First-principles data

crystal; symmetry; case; functional; remark; result
missing In atom with 3 H atoms added, near the boundary of amorphous HfO2 on amorphous In2O3; -; 3.0 Å from interface 1 on the amorphous In2O3 side; HISS; "one site in one model; a metastable level in HSE06; the same calculation in HSE06 missed its lab check"; "ε(+3/+2) − E_VBM, a-In2O3 1.09 eV; ε(+1/0) − E_VBM, a-In2O3 1.10 eV"
a-In–Ga–Zn–O with cation ratio In:Ga:Zn = 2:3:1; -; "O atom (bonded to 3 In and 1 Ga; 2.88 Å from the defect) at interstitial H (charge -1; as a hydroxyl; nearest metals Ga at 2.5 Å, In at 2.6 Å, In at 2.7 Å, In at 3.0 Å and In at 3.2 Å)"; DFT (r2SCAN); "not checked against measurements; a learned potential made the glass; it may ionize in a larger cell; metals trap two of the electrons, and in HSE06 such forms are almost never as stable as charge +1; without the cell's charged background, about 0.2 eV higher per unit of positive charge; with the core hole its sign may differ"; "initial-state O 1s binding energy relative to the average for oxygen in the defect-free film 0.46 eV; change in the atom's initial-state O 1s binding energy on introducing the defect 0.06 eV"
F-covered amorphous HfO2 (6.7 F atoms/nm²); -; ligand transfer F* + AlCl3 → Cl* + AlFCl2, which hands Cl to a top Hf atom (originally bonded to 5 F and 1 O), 1.19 nm² slab cell; HSE06-D3(BJ)//r2SCAN+rVV10; "not checked against measurements; one patch of a glass that a learned potential made; the surface is metastable, as it has a lower form"; "energy of adsorption before the reaction step (negative if bound) -2.24 eV; reaction energy ΔE = E(separated products) − E(separated reactants) -0.02 eV; final-state energy before desorption, relative to the separated reactants -2.14 eV; reaction energy of the product desorption step 2.13 eV"
clean (110) surface of InP; -; "F atom (in F3S, which has no bond to the surface; bonded to S; F-S 1.53 Å) of reacted SF6 (split into F3S (with no bond to the surface), 2 × F (on In) and F (on P)), areal coverage of 0.68 per square nanometer"; HSE06 ΔSCF on r2SCAN+rVV10 geometries; "not checked against measurements; other products may be lower; less sure, as electrons probably drifted into a level that the hole pulls down; a charge-transfer final state, so the main line may lie higher"; F 1s core-electron binding energy shift (ΔCEBE) relative to F bound to S in an isolated SF6 molecule -1.47 eV
a-InGaZnO4; -; "O atom (neighbours Zn at 1.89 Å (which has 4 O), Zn at 1.94 Å (3 O), In at 2.05 Å (4 O), Zn at 2.33 Å (5 O); 3.89 Å from the defect) at an O vacancy with one H 2.7 Å away (charge -1; as H on metal; the missing O was bonded to 1 In and 3 Zn; the metals nearest to the vacant site are In at 1.4 Å, Zn at 2.2 Å, Zn at 2.4 Å, Zn at 3.0 Å and In at 3.2 Å)"; HSE06 on r2SCAN geometries; "such values missed their lab check; a learned potential made the glass; metals trap two of the electrons, and in HSE06 such forms are almost never as stable as charge +1; includes a lasting rearrangement of the glass"; "¹⁷O quadrupolar coupling constant C_Q 4.19 MHz; η (EFG) 0.86"
the gas-phase abstraction Ni(tmeda)Cl2 + Cl → Ni(CH3N(CH3)CH2CHN(CH3)CH3)Cl2 + HCl; -; tmeda: tetramethylethylenediamine; r2SCAN-D4//ωB97X-D3(BJ); "the same calculation in ωB97M-V missed its lab check on transition metals' reaction enthalpies; spin-contaminated"; reaction enthalpy ΔHr (298 K) -100.4 kJ/mol
a single Zn adatom on W(110); -; -; r2SCAN+rVV10; this method missed its lab check on metal adatoms; adsorption energy referenced to the isolated gas-phase atom (negative if bound) -1.996 eV
4H-SiC; P63mc; Cd on C's site, 4H polytype, hexagonal (h) C site, neutral, 2 unpaired electrons; PBEsol (partly with r2SCAN force constants) + T-matrix; "not checked against measurements; leaves out scattering by the defect's spin or reorientation; from a small supercell, whose images affect the defect strongly"; frequency of the lowest phonon-scattering resonance, sharp or broad, determined from scattering phase shifts 2.4 THz
a single Co adatom on monolayer 1T-PtS2; -; -; HSE06+D3(BJ)//r2SCAN+rVV10; "the same calculation in r2SCAN+rVV10 missed its lab check on metal adatoms; the program warned about an electronic state; may depend on the cell and k-mesh"; adsorption energy referenced to the isolated gas-phase atom (negative if bound) -1.431 eV
a Si vacancy near the interface of SiO2 on 4H-SiC(1-100); -; 5.6 Å into the 4H-SiC from interface 2, at a site bonded to 4 C; hybrid DFT (HSE06); "one site in one model; a metastable level; the defect moves or rebonds away from this site; this method missed its lab check"; "+1/0 trap level above the valence band edge of 4H-SiC 2.08 eV; +1/0 transition level below the CBM of 4H-SiC 1.05 eV; ε(+1/0) − E_VBM, a-SiO2 4.57 eV; CTL (+1/0) depth below the a-SiO2 CBM 2.90 eV; 0/-1 trap level above the valence band edge of 4H-SiC 2.06 eV; 0/-1 transition level below the CBM of 4H-SiC 1.08 eV"
otherwise clean Si(001)-2×1, with its top layer of Ge; -; "reaction SiHCl* → SiCl* + H* (decomposition of an adsorbed fragment; the group's H moves to a surface Ge atom that is two bonds from its site) bridging the two atoms of one dimer (Ge and Ge), 2.36 nm² cell"; r2SCAN+rVV10; its k-points omit Γ, so the gap may be too wide; "position of the slab's highest filled level on the vacuum scale prior to the reaction step -5.19 eV; E_LUMO − E_vac of the slab before reaction -4.45 eV"
Os-Al compound Os2Al3; I4/mmm; missing aluminum atom complexed with oxygen in an interstitial position, empty 2a site of the Al sublattice; RPBE + defect scattering theory; "not checked against measurements; only metastable, as the same atoms are lower as a pair"; Δρ0,avg/c in the dilute limit 63.0 μΩ cm per at.%
reduction of neutral [WO2Cl(OH)(H2O)2] to the monoanion [WOCl(OH)3(H2O)]⁻ in water; -; -; PBE0-D3(BJ)/SMD//B3LYP-D4 with 12 explicit outer waters; the method's mean absolute error on like measurements is 0.19 V; standard redox potential (vs. SHE) -0.49 V
shorted MFM stack of RuAl(110)/o-Hf0.5Zr0.5O2(001) (Pca21)/RuAl(110); -; 8 cation planes thick, ordered alloy, CsCl-type RuAl strained to fit the film, abrupt single-domain model, polarization counted from cubic fluorite, with 1/2 O added for each outermost cation at its top interface, polarized away from the top interface, at the interface that the polarization points away from; r2SCAN+rVV10; not checked against measurements; "interfacial separation (outermost film cations to first electrode plane) 2.84 angstrom; buckling of the first electrode layer 0.69 angstrom; QTAIM charge per unit area on the closer half of the electrode 8.68 e/nm²; mean QTAIM charge of the outermost O atoms in the film -1.39 e; z(outermost O) − z(outermost cations) in the film (z pointing outward) 1.75 angstrom"
diamond cubic Si; Fd-3m; Bi on Si's site next to interstitial N, in its lowest form at each charge; DFT (r2SCAN); -; "relaxation volume in charge state 0 23.2 Å3; minimum dE_f/dε over defect orientations for biaxial tensile strain in the (001) plane, charge state 0 -208 meV/%; max. slope of formation energy vs. (001) biaxial tensile strain across orientational variants of the defect, charge 0 -118 meV/%; lowest slope of formation energy vs. tensile strain among defect orientations, uniaxial stress along [110], charge 0 -140 meV/%; dE_f/dε for uniaxial stress ∥ [110] (ε > 0 in tension, q = 0, max. over orientations) -27 meV/%"
S-substituted N dangling bond with two Si back-bonds near the Si3N4/polar GaN interfaces; -; Ga-face (0001) GaN/a-Si3N4 interface 1, 2.7 Å into the Si3N4; TASK; "one site in one model; a metastable level in HSE06; the glass itself may hold the carrier; the same calculation in HSE06 missed its lab check"; trap energy ET − EV for the +2/+1 transition, with respect to the GaN valence band 0.87 eV
bare Cu(100); -; O atom (bonded to Mo, and to Cu of the surface) of intact adsorbed MoO2Cl2, coverage 0.99 per nm²; r2SCAN+rVV10; at best metastable, as a reacted form is lower; "length of the O–Mo bond 1.73 angstrom; adsorbate–substrate bond distance d(O–Cu) 1.99 angstrom; height h above the top non-H atom of the adsorbate-free slab 2.1 angstrom"
gaseous OsO3; -; name: osmium trioxide; binary-encounter-Bethe (BEB) theory on G0W0 levels//ωB97X-D3(BJ); not checked against measurements; "total electron-impact ionization cross section at 100 eV 8.84 Å²; total electron-impact ionization cross section at 200 eV 7.65 Å²; total electron-impact ionization cross section at 500 eV 4.83 Å²; total electron-impact ionization cross section at 1000 eV 3.01 Å²"
cleavage of the Si–O bond in Si(CH3)(OH)2-OSiH3, a molecular model of low-k organosilicate glass, by the HF2⁻ ion in water; -; 1 M etchant, 2 more waters treated explicitly, associative channel; B3LYP-D4/C-PCM; this method missed its lab check; free energy difference at 25 °C between the two points that fix the ωB97M-V barrier (upper minus lower) 65.6 kJ/mol
a-InZnO (In:Zn = 1:3); -; "Zn atom (bonded to 4 O; to 5 O without the defect; 1.96 Å from the defect) at an O vacancy holding one H (charge -1; as H on metal; the missing O was bonded to 1 In and 3 Zn; nearest metals In at 1.7 Å, Zn at 1.9 Å, Zn at 2.0 Å, Zn at 2.2 Å and Zn at 3.1 Å)"; DFT (r2SCAN); "not checked against measurements; a learned potential made the glass; it may ionize in a larger cell; metals trap two of the electrons, and in HSE06 such forms are almost never as stable as charge +1; without the cell's charged background, about 0.2 eV higher per unit of positive charge; with the core hole its sign may differ"; "initial-state Zn 1s binding energy relative to the average for zinc in the defect-free film 0.52 eV; change in the atom's initial-state Zn 1s binding energy on introducing the defect 0.51 eV"
water-induced Zr–O bond scission in aqueous Zr(OH)F2-OZr(OH)3 (a molecular model of ZrO2); -; pure-water hydrolysis, 3 explicit water molecules added; B3LYP-D4/C-PCM; "this method missed its lab check; the metal has fewer neighbors than in many solids, so may react far more easily than its film; the metal may hold too few waters; ωB97M-V's barriers on metals are below measured ones; forms with a further bridge, which can be much lower, were left out"; free energy difference at 25 °C between the two points that fix the ωB97M-V barrier (upper minus lower) 51.7 kJ/mol
ordered In0.25Al0.75As; P-43m; sodium in an interstitial position, ordered phase of the alloy, optimal growth conditions for incorporation, Na chemical potential -0.7 eV relative to its elemental reference; r2SCAN with HSE06 band edges; "a lower state may be missing; not checked against measurements"; "charge-state +1 formation energy (EF at the VB maximum) 0.21 eV; charge-state -1 formation energy (EF at the VB maximum) 5.14 eV; formation energy for EF in the middle of the band gap 1.28 eV"
reaction Si2Cl6* → 2 SiCl3* on Ni/Si-terminated NiSi(111) precovered with 1.9 (EtCp) per nm²; -; slab cell with a surface area of 1.54 nm²; harmonic transition-state theory on r2SCAN+rVV10//rev-vdW-DF2; "the same calculation in rev-vdW-DF2 missed its lab check on clean surfaces' barriers; a lower path, on which other bonds change too, may exist; no saddle, and the path may rise further; may be too fast, as any rise to the separated fragments isn't counted"; "log₁₀ of the forward rate constant kf (s⁻¹) at 200 °C -2.8; log₁₀ of the forward rate constant kf (s⁻¹) at 300 °C 0.2; log₁₀ of the forward rate constant kf (s⁻¹) at 400 °C 2.3; log10 of the reactive sticking coefficient at 300 °C, neglecting site blocking by the layer -11.7"
reactant-side complex (gas-phase ligand exchange, Nb(CH3)3Cl2 + SiH3N(CH3)2 → Nb(N(CH3)2)(CH3)3Cl + SiH3Cl); -; singlet spin state; ωB97X-D3(BJ); -; "Nb-Cl bond length (bond that breaks during the reaction) 2.36 angstrom; Mayer bond index of the Nb-Cl bond that the reaction cleaves 0.95; Si-N bond length (bond that breaks during the reaction) 1.80 angstrom; Mayer bond index of the Si-N bond that the reaction cleaves 0.83; distance between the Nb and N atoms that become bonded in the reaction 2.44 angstrom; Nb–N Mayer BO (bond made in the reaction) 0.29"